Calculated properties

* Al6N2P3Sb (Pm): OFR2 optical reflectance for 589 nm light 28.40 %, optical constant n at 589 nm 3.226, k (589 nm) 0.407, optical constant n at 193 nm 1.897, k (193 nm) 2.501